Calculated properties

Within PBEsol ΔSCF on r²SCAN+rVV10 geometries, a surface Co atom (bonded to 7 Si, and to S of the adsorbate; 0.3 Å below the adsorbate-free surface's top heavy atom) beside intact adsorbed MeSH on bare CoSi2(111), ending in a Si-Co-Si trilayer (coverage 0.91 per nm²) (remark: its lab check passed, but had no case like this) is found to have a Co 2p3/2 core-level shift with respect to the substrate line of -0.13 eV.
Within PBEsol ΔSCF on r²SCAN+rVV10 geometries, a surface Co atom (bonded to 9 Co, and to N of the adsorbate; level with the adsorbate-free surface's top heavy atom) beside intact adsorbed pyrrole on clean Co(0001) (adsorption density 1.19 nm⁻²) (remark: its lab check passed, but had no case like this; about the mean of a spin-split line) is found to have a Co 2p3/2 core-level shift with respect to the substrate line of -0.12 eV.